DFT results

O4 Si1 Zr1 (I4$_{1}$/amd, no. 141) / SCAN / calculated largest energy gap near the Fermi level: 5.218 eV / calculated energy gap between occupied and unoccupied states: 5.218 eV; vs experiment: band gap = 6.5 eV (body-centred tetragonal, approximate experimental value)
TaB2 (I41/amd), (100) surface, 4.8 Å film / BEEF-vdW / vacuum work function: 5.38 eV; vs experiment: TaB2 (P6/mmm): work function = 4.09 eV (298 K)
Li$_{8}$PtO$_{6}$ (lithium platinum oxide) (R$\bar{3}$, no. 148), $\mathrm{Mn_{Li}}$ center (12-fold site), 12.5% Mn doping / DFT-PBEsol / net μ$_{spin}$ per cell: 4 μB / highest spin magnetic moment among all atomic sites: 3.110 μB
Co3PtNi2 (I41/amd), (001) surface, 21.0 Å film / PET-OMat-S (machine-learned potential) / surface energy: 2.51 J m-2
Ti$_{3}$Pd$_{4}$In$_{2}$ intermetallic (P$\bar{3}$m1, no. 164), (0001) face, 8.5-Å-thick slab / DFT-PBEsol (remark: doubtful) / total magnetic moment per atom: 0.00 Bohr magnetons per atom
W$_{2}$Pt$_{4}$Ni$_{3}$ intermetallic (C2/m, no. 12), (100) face, 8.1-Å-thick slab / TASK / electronic DOS in a window of about ±0.2 eV centered on the Fermi energy: 0.692 states/eV per atom
α-PbCl2-type MnF$_{2}$ / DFT (r2SCAN) (remark: not the ground state) / highest spin magnetic moment among all atomic sites: 4.476 μB; vs experiment: MnF2 (rutile, P42/mnm): ordered moment = 5 μB (for Mn)
RbFeMo2O8 (P-3), (10-10) surface, 14.8 Å film / hybrid DFT (HSE06) (remark: not the ground state) / highest spin magnetic moment among all atomic sites: 4.195 μB